Calculated properties

1. Li2NaInI4 in P2/m: PET-MAD-S 1.6 (machine-learned potential) formation energy -1.28 eV per atom
2. Fe2NiPb in F-43m: r2SCAN+rVV10 formation energy 0.28 eV per atom
3. BaMg4Ga2Sn in P4/mmm: PET-OMAD-S (machine-learned potential) formation energy -0.29 eV per atom
4. AgSO4 in P-1: r²SCAN formation energy -1.00 eV per atom
5. W2Nb2GeSi7 in P4mm: optB86b-vdW formation energy -0.34 eV per atom
6. Y3CuZn3Si2 in P-62m: SCAN+rVV10 (remark: doubtful: it includes the strain energy of another functional's geometry) formation energy -0.65 eV per atom
7. ordered Ba0.5Ca0.5As in P-6m2: SevenNet-0 (machine-learned potential) formation energy -1.13 eV per atom
8. PtLi2In in P4/mmm: GGA-PBEsol formation energy -0.48 eV per atom
9. SrPb3S4 in Cmmm: PET-OMat-S (machine-learned potential) formation energy -0.95 eV per atom
10. Sr3Ag2Mg2P4 in P-3m1: HSE formation energy -0.95 eV per atom
11. LiIrSe2 in P-3m1: MS2 (remark: doubtful: it includes the strain energy of another functional's geometry) formation energy -0.64 eV per atom
12. Al2SeSBr2 in P-1: MACE-MPA-0+D3(BJ) (machine-learned potential) formation energy -1.19 eV per atom
13. LiIrO2 in R-3m: BEEF-vdW formation energy -1.06 eV per atom
14. Ru2C in Pnnm: r2SCAN+SOC formation energy 0.30 eV per atom
15. CaScZn4 in Pmmm: vdW-DF2 formation energy -0.37 eV per atom
16. Sc4Rh4Te3S in P-43m: GGA-PBEsol formation energy -1.06 eV per atom